compound & system & functional & remark & result \\
\hline
amorphous In-Ga-O with In:Ga = 1:5 & Ga atom (bonded to 4 O; 3.74 Å from the defect) at interstitial H (charge +1; as a hydroxyl; nearest metals Ga at 2.3 Å, Ga at 2.5 Å, Ga at 2.6 Å, Ga at 3.0 Å and Ga at 3.2 Å) & LAK on r2SCAN geometries & such values missed their lab check; a learned potential made the glass & ⁷¹Ga quadrupolar coupling constant C_Q 23.6 MHz \\
amorphous In-Ga-O with In:Ga = 1:2 & Ga atom (bonded to 4 O; 2.88 Å from the defect) at an O vacancy (charge 0; the missing O was bonded to 3 Ga; nearest metals Ga at 1.6 Å, Ga at 1.7 Å, Ga at 2.3 Å, Ga at 2.9 Å and Ga at 3.1 Å) & r²SCAN & such values missed their lab check; a learned potential made the glass & ⁷¹Ga quadrupolar coupling constant C_Q -19.7 MHz; electric field gradient asymmetry parameter 0.70 \\
amorphous Ga-Zn-O with Ga:Zn = 5:1 & Ga atom (neighbours O at 1.89, 1.95, 1.95, 1.99 and 2.02 Å; nearest metal Ga at 2.92 Å; 1.82 Å from the defect) at an O vacancy (charge +2; the missing O was bonded to 3 Ga; nearest metals Ga at 1.8 Å, Ga at 1.9 Å, Ga at 2.6 Å, Ga at 3.2 Å and Ga at 3.3 Å) & LAK on r2SCAN geometries & such values missed their lab check; a learned potential made the glass; includes a lasting rearrangement of the glass & ⁷¹Ga quadrupolar coupling constant C_Q 29.5 MHz; electric field gradient asymmetry parameter 0.58 \\
amorphous Ga2O3 & Ga atom (bonded to 4 O; 3.98 Å from the defect) at an O vacancy (charge +2; the missing O was bonded to 3 Ga; nearest metals Ga at 1.9 Å, Ga at 2.1 Å, Ga at 2.4 Å, Ga at 3.5 Å and Ga at 3.5 Å) & HSE06 on r2SCAN geometries & such values missed their lab check; a learned potential made the glass & ⁷¹Ga quadrupolar coupling constant C_Q 13.7 MHz \\
a-In–Ga–Zn–O with cation ratio In:Ga:Zn = 1:4:1 & Ga atom (bonded to 5 O; 3.85 Å from the defect) at an O vacancy (charge 0; the missing O was bonded to 1 In, 1 Ga and 2 Zn; nearest metals Zn at 1.7 Å, In at 1.7 Å, Zn at 1.8 Å, Ga at 2.4 Å and Ga at 3.6 Å) & r²SCAN & such values missed their lab check; a learned potential made the glass & ⁷¹Ga quadrupolar coupling constant C_Q 14.6 MHz; electric field gradient asymmetry parameter 0.76 \\
amorphous In-Ga-O with In:Ga = 2:1 & Ga atom (neighbours O at 1.80, 1.86, 1.88 and 1.89 Å; nearest metal In at 2.98 Å; 2.52 Å from the defect) at an O vacancy (charge +2; the missing O was bonded to 3 Ga; nearest metals Ga at 2.2 Å, Ga at 2.5 Å, Ga at 2.6 Å, Ga at 2.8 Å and Ga at 3.1 Å) & HSE06 on r2SCAN geometries & such values missed their lab check; a learned potential made the glass; the structure isn't a minimum in HSE06 & ⁷¹Ga quadrupolar coupling constant C_Q 23.6 MHz; electric field gradient asymmetry parameter 0.66 \\
a-In–Ga–Zn–O with cation ratio In:Ga:Zn = 3:2:1 & Ga atom (bonded to 5 O at 1.83 to 2.22 Å) (the higher in coupling of 2 such), quenched sample no. 4, free of defects & r²SCAN & such values missed their lab check; a learned potential made the glass & ⁷¹Ga quadrupolar coupling constant C_Q 23.7 MHz; electric field gradient asymmetry parameter 0.67 \\
amorphous Ga-Zn oxide (Ga:Zn = 2:1) & Ga atom (bonded to 4 O at 1.79 to 1.89 Å), defect-free, quenched sample 4 & r²SCAN & such values missed their lab check; a learned potential made the glass; the sign means little, as η is near 1 & ⁷¹Ga quadrupolar coupling constant C_Q -15.0 MHz; electric field gradient asymmetry parameter 0.96 \\
amorphous In-Ga-Zn oxide (In:Ga:Zn = 1:3:2) & Ga atom (with a share of the trapped electrons; neighbours O at 1.87, 1.90 and 1.94 Å; nearest metal Ga at 2.66 Å; 1.6 Å from the defect) at an O vacancy (charge 0; the missing O was bonded to 2 Ga and 1 Zn; nearest metals Ga at 1.5 Å, Ga at 1.6 Å, Zn at 1.9 Å, Ga at 3.5 Å and Zn at 3.5 Å) & r²SCAN & such values missed their lab check; a learned potential made the glass; the sign means little, as η is near 1 & ⁷¹Ga quadrupolar coupling constant C_Q 13.5 MHz; electric field gradient asymmetry parameter 0.84 \\
a-In–Ga–Zn–O with cation ratio In:Ga:Zn = 2:1:2 & Ga atom (bonded to 4 O; 2.91 Å from the defect) at interstitial H (charge +1; as a hydroxyl; nearest metals Ga at 2.4 Å, Zn at 2.4 Å, Ga at 2.9 Å, Zn at 3.0 Å and In at 3.3 Å) & r²SCAN & such values missed their lab check; a learned potential made the glass & ⁷¹Ga quadrupolar coupling constant C_Q 14.2 MHz; electric field gradient asymmetry parameter 0.39 \\